With DFT-LDA, we obtain for BeZnTeS [Pm, No. 6] (remark: doubtful: it includes the strain energy of another functional's geometry) a BeZnTe2–BeZnS2 mixing energy (Pmn21 endmembers as reference) of 81.65 meV atom⁻¹.